{"compound": "Ag2ZnSiTeS3", "space_group": "Cm", "system": "(110) surface", "method": "band alignment (HSE06, as a correction to r2SCAN+rVV10)", "remark": "from the mean of two faces 0.7 eV apart; about 0.6 eV more on a face of like energy", "VBM offset below the O₂/H₂O redox level at pH 7 (HSE06) [eV]": 0.39}